DFT results

According to r2SCAN+rVV10//rev-vdW-DF2, the reaction Mo((CH3)3CN)2(N(CH3)2)2* → Mo((CH3)3CN)2(N(CH3)2)* + N(CH3)2* on Si-terminated Mo5Si3(110) (remark: the same calculation in rev-vdW-DF2 missed its lab check; the barrier may be far too high, as the top wasn't joined to the reactant; no saddle, as the path falls straight to the products) has an energy barrier of the proposed pathway from the adsorbed reactant of 0.37 eV and an apparent barrier along the proposed path, referenced to the gas-phase reactant of -2.24 eV.